First-principles data

formula & space group & case & theory & result \\
\hline
monoclinic YCN2F & P2_1/m & temperature: 600 K & r²SCAN & lattice thermal conductivity (a) 3.6 W/(m K); lattice thermal conductivity (b) 3.6 W/(m K); lattice thermal conductivity (c) 2.8 W/(m K) \\
tetragonal VFe3Se4 & P-4 & temperature: 600 K & r²SCAN & lattice thermal conductivity (a) 2.5 W/(m K); lattice thermal conductivity (b) 2.5 W/(m K); lattice thermal conductivity (c) 2.6 W/(m K) \\
chalcopyrite zinc tin arsenide & I-42d & temperature: 600 K & r²SCAN+rVV10 & lattice thermal conductivity (a) 7.7 W/(m K); lattice thermal conductivity (b) 7.7 W/(m K); lattice thermal conductivity (c) 8.0 W/(m K) \\
SrCuP2O7 & P21/c & at 300 K & r²SCAN & lattice thermal conductivity 2.3 W/(m K); isotopically pure lattice thermal conductivity 2.3 W/(m K); lattice thermal conductivity in 100 nm grains 1.9 W/(m K); lattice thermal diffusivity 1.0 mm²/s; isochoric heat capacity 2.23 MJ/(m³ K); heat capacity weighted anharmonic linewidth percent of frequency 2.1 \\